Within r²SCAN, LaCrRuP2 (space group I-4m2) is found to have a mean Bader basin volume (La) of 21.6 Å³, a mean Bader basin volume (Cr) of 10.8 Å³, a mean Bader basin volume (Ru) of 17.3 Å³ and a mean Bader basin volume (P) of 19.5 Å³.
Pd14AgAu (space group Amm2) was studied in r²SCAN, where its net spin moment (with spin-orbit coupling) equals 4.64 μB per formula unit.
Within r2SCAN + spin-orbit coupling, NaLiTeCl6 (space group P-31c) is found to have a r2SCAN gap with the coupling of 3.06 eV.
Ir2VAl (space group P4/mmm) was studied in r²SCAN, where its shear modulus equals 145 GPa, its Young's modulus equals 368 GPa, its Poisson ratio equals 0.27, its density equals 14.1 g/cm³, its hydrostatic bulk modulus equals 261 GPa and its universal anisotropy index equals 0.40.
Within r²SCAN, Cr3Rh4Ge (space group I4/mmm) is found to have a states at the Fermi level per eV per atom of its element (Cr 3d) of 0.82, a states at the Fermi level per eV per atom of its element (Rh 4d) of 0.56, a states at the Fermi level per eV per atom of its element (Ge 4s) of 0.068 and a states at the Fermi level per eV per atom of its element (Ge 4p) of 0.21.
Within r²SCAN, Ca2Ag3Al4Sn (space group P-4m2) is found to have a mean interband ε2 from 800 to 2500 nm of 29.
La2Mg5 (space group Ibam) was studied in r²SCAN, where its width of hyperbolic range equals 0.00 eV and its mean interband ε2 from 800 to 2500 nm equals 39.
Within r²SCAN, Mg2AlTi3S8 (space group R-3m) is found to have a site moments (Al) of 0.04 μB.
Within r²SCAN, Sc2HfPd3 (space group Cmmm) is found to have a unscreened plasma energy of free electrons of 5.44 eV, a least unscreened plasma energy over polarisations of 4.74 eV, a lowest plasmon of 11.34 eV, a plasmonic quality −ε1/ε2 at 633 nm of 0.76, a sunlight absorbed by an opaque piece of 40 % and a daylight through a 10 nm film of 56 %.
PdPt2Be3 (space group P-3m1) was studied in r²SCAN, where its calculated band gap equals 0.00 eV.
ZrAu5Zn4 (space group P4/mmm) was studied in r²SCAN, where its states at the Fermi level per eV per atom of its element (Zr 4d) equals 0.85, its states at the Fermi level per eV per atom of its element (Au 5d) equals 0.068 and its states at the Fermi level per eV per atom of its element (Zn 3d) equals 0.005.
Within r²SCAN, Ti4Mn3Ir (space group Pmmm) is found to have a mean Bader charge (Ti) of 1.25 e, a mean Bader charge (Mn) of -0.99 e and a mean Bader charge (Ir) of -2.03 e.